zircon-type ZrSiO4, Ba(Si) | r2SCAN meta-GGA | nearest-neighbour Ba–O distance, charge state +3 2.38 Å | Ba displacement from the ideal lattice site, charge state +3 0.89 Å | nearest-neighbour Ba–O distance, charge state +1 2.25 Å | Ba displacement from the ideal lattice site, charge state +1 0.83 Å | nearest-neighbour Ba–O distance, charge state 0 2.28 Å | Ba displacement from the ideal lattice site, charge state 0 0.88 Å